Simulation summary

* bare m-HfO<sub>2</sub>(001) surface, surface Hf atom (bonded to 6 O; 0.8 Å below the adsorbate-free surface's top heavy atom) beside intact adsorbed iPrOH, coverage 0.95 per nm²: r2SCAN ΔSCF on r2SCAN+rVV10 geometries (remark: its lab check passed, but had no case like this; the surface is metastable, as it has a lower form; at best metastable, as a reacted form is lower; a bond of the surface opens; less sure for a transition metal in a compound) binding energy offset of the hafnium 4f7/2 photoemission peak from the substrate's own peak -0.19 eV, initial-state contribution to the substrate-referenced hafnium 4f7/2 binding-energy shift -0.34 eV, Hf 4f7/2 core-level shift from the substrate line (final-state part only) 0.15 eV